| formula | space group | method | calculated VBM–CBM gap [eV] |
|---|---|---|---|
| monoclinic Ge3Hf3N8 | Pm, #6 | DFT (PBEsol) | 1.46 |